First-principles data

| Formula | Symmetry | Case | Theory | Remark | Result | observed |
|---|---|---|---|---|---|---|
| KPtO6I | P312 | - | DFT-LDA | - | calculated smallest direct gap 1.433 eV | - |
| CsAgPbF6 | P312 | - | HSE06 hybrid DFT | - | calculated smallest direct gap 3.482 eV | - |
| InScAl3N5 | R3m | on the lattice of InGaAl3N5 | HSE06 hybrid DFT | - | calculated smallest direct gap 2.776 eV | - |
| Al2IClBr4 | P1 | - | GW (G0W0@PBE) | - | calculated smallest direct gap 5.218 eV | - |
| B2AsSb | R3m | on the lattice of B2PSb | DFT-LDA | - | calculated smallest direct gap 1.497 eV | - |
| Rb2KTlBr4 | P2/m | - | HSE06 hybrid DFT | - | calculated smallest direct gap 4.677 eV | - |
| CdZnGa4O8 | R3m | on the lattice of CdZnIn4O8 | mBJ | - | calculated smallest direct gap 2.128 eV | - |
| rock-salt CdS | - | +1% uniaxial strain along [111] | PBEsol+D3 | doubtful: the gap is so narrow that the bands may be crossed or inverted | calculated smallest direct gap 1.978 eV | unstrained CdS (hexagonal, P63mc): band gap = 2.42 eV |
| Tl2HSeBr | P2_1/m | +2.4% biaxial strain in the (001) plane | M05-2X | - | calculated smallest direct gap 4.508 eV | - |
| LiSb3O4Cl2 | Amm2 | +2% biaxial strain in the (100) plane | HSE06 hybrid DFT | - | calculated smallest direct gap 3.427 eV; energy relative to the unstrained cell 4.964 meV/atom; mean in-plane stress, positive in tension 2.263 GPa | - |
| Mg2ZnTe3 | P6_3/mcm | - | HSE06 hybrid DFT | - | calculated smallest direct gap 1.532 eV | - |
| NS2O | P-1 | - | HSE06+D3(BJ) | - | calculated smallest direct gap 3.457 eV | - |
| GaAlN2 | P3m1 | at 3 GPa | HSE06@PBE | - | calculated smallest direct gap 4.349 eV | - |
| CsScGeBr3Cl3 | P1 | on the lattice of RbScGeBr3Cl3 | HSE06 hybrid DFT | - | calculated smallest direct gap 4.027 eV | - |
| InGaAl4N6 | P3m1 | - | HSE06 hybrid DFT | - | calculated smallest direct gap 2.539 eV | - |
| Sr2Ag2AsPO8 | Amm2 | -1% uniaxial strain along [010] | DD-RSH-CAM | - | calculated smallest direct gap 6.191 eV | - |